First-principles data

Formula & Case & Functional & Remark & Formation energy taking H$_2$O(g), CH$_4$(g) and H$_2$(g) as reference states [eV] & ΔΔE_ads vs. clean surface (positive = weaker binding) [eV] \\
\hline
HCOO* on C$_2$H$_5$-precovered Ru(10$\bar{1}$5), 5.9 C$_2$H$_5$ nm⁻² & cell cross-section 1.35 nm^2 & rev-vdW-DF2 & this method missed its lab check on clean surfaces; the layer rearranges into a higher form than its reference, and a lower one may exist; the layer has a lower arrangement that the search missed; the search may have missed a lower arrangement of the layer & 0.92 & 0.87 \\